Calculated properties

When 4H-SiC (P63mc) doped with bismuth to 1.3×10²¹ cm⁻³ (2.78% of the carbon sites) (periodic array of neutral dopants, site beside 4 Si (hexagonal), at the undoped r2SCAN lattice, site symmetry 3m, no spin-orbit coupling) is calculated with LAK on r2SCAN geometries (remark: not checked against measurements; another form is close in energy, and other methods may prefer it; its carriers are neither clearly free nor bound; the valence band edge is ill-defined), the theoretical mean energy of the minority-spin Bi p level in the gap (above the valence band edge) is 0.37 eV, the theoretical bottom of the minority-spin Bi p level in the gap (above the valence band edge) is -0.30 eV, the theoretical top of the minority-spin Bi p level in the gap (above the valence band edge) is 1.03 eV, the filling of the minority-spin Bi p level in the gap is 100 % and the share on Bi of the minority-spin Bi p level in the gap is 31 %.